First-principles data

Compound	Symmetry	Theory	Shear elastic modulus [GPa]	Young's modulus (Y) [GPa]	Poisson ratio	ρ [g cm⁻³]	K [GPa]	Universal anisotropy index A^U
InY5Se4	I4/m, #87	r2SCAN+rVV10	44.4	111	0.25	5.83	74.9	1.4
Ca3RhO6	R-3	r²SCAN	45.6	121	0.32	3.87	112	0.27